{"compound": "Ti0.381Ge0.619O2", "space_group": "#136", "system": "random substitutional alloy", "method": "r2SCAN", "⟨d_NN(Ge–O)⟩ [Å]": 1.90, "⟨d_NN(Ti–O)⟩ [Å]": 1.95}
{"compound": "Ba2LaNb0.75Bi0.25O6", "space_group": "#12", "system": "random substitutional alloy", "method": "r2SCAN", "⟨d_NN(Nb–O)⟩ [Å]": 2.01, "⟨d_NN(Bi–O)⟩ [Å]": 2.10}
{"compound": "Nb0.067Si0.933C", "space_group": "#216", "system": "random substitutional alloy", "method": "r2SCAN", "⟨d_NN(Si–C)⟩ [Å]": 1.89, "⟨d_NN(Nb–C)⟩ [Å]": 2.08}
{"compound": "Ag1.5Cu0.5ZnSiS4", "space_group": "Pc", "system": "random alloy", "method": "r2SCAN", "⟨d_NN(Ag–S)⟩ [Å]": 2.54, "⟨d_NN(Cu–S)⟩ [Å]": 2.34}
{"compound": "NiSb0.5Ta1.5O6", "space_group": "#136", "system": "random substitutional alloy", "method": "r²SCAN+U", "⟨d_NN(Ta–O)⟩ [Å]": 1.99, "⟨d_NN(Sb–O)⟩ [Å]": 1.98}
{"compound": "Mg0.25Ni1.75GeO4", "space_group": "#227", "system": "random substitutional alloy", "method": "r²SCAN+U", "⟨d_NN(Ni–O)⟩ [Å]": 2.06, "⟨d_NN(Mg–O)⟩ [Å]": 2.06}
{"compound": "SnS0.262O1.738", "space_group": "#136", "system": "random substitutional alloy", "method": "r2SCAN", "⟨d_NN(Sn–O)⟩ [Å]": 2.10, "⟨d_NN(Sn–S)⟩ [Å]": 2.40}
{"compound": "AgInSe1.5S0.5", "space_group": "I-42d", "system": "random alloy", "method": "r²SCAN+rVV10", "⟨d_NN(Ag–Se)⟩ [Å]": 2.65, "⟨d_NN(Ag–S)⟩ [Å]": 2.52, "⟨d_NN(In–Se)⟩ [Å]": 2.59, "⟨d_NN(In–S)⟩ [Å]": 2.49}
{"compound": "Cu0.767Ag0.233AlO2", "space_group": "#166", "system": "random substitutional alloy", "method": "r2SCAN", "⟨d_NN(Ag–O)⟩ [Å]": 2.03, "⟨d_NN(Cu–O)⟩ [Å]": 1.89}
{"compound": "HgS0.514Te0.486", "space_group": "#216", "system": "random substitutional alloy", "method": "r²SCAN+rVV10", "⟨d_NN(Hg–Te)⟩ [Å]": 2.81, "⟨d_NN(Hg–S)⟩ [Å]": 2.58}
{"compound": "ZnTe0.622Se0.378", "space_group": "F-43m", "system": "random alloy", "method": "r²SCAN+rVV10", "⟨d_NN(Zn–Te)⟩ [Å]": 2.62, "⟨d_NN(Zn–Se)⟩ [Å]": 2.48}
{"compound": "Sb0.733As1.267Te3", "space_group": "#166", "system": "random substitutional alloy", "method": "r²SCAN+rVV10", "⟨d_NN(As–Te)⟩ [Å]": 2.95, "⟨d_NN(Sb–Te)⟩ [Å]": 3.06}